When La2Cu2Sn intermetallic [#71] is calculated with r2SCAN+rVV10+SOC, the electronic DOS in a window of about ±0.2 eV centered on the Fermi energy is 0.694 states/eV per atom.

We ran mBEEF on PtAg intermetallic [#59] and found that its electronic DOS in a window of about ±0.2 eV centered on the Fermi energy is 0.366 states/eV per atom and its Fermi-surface average of vF is 8.720 10⁵ m/s.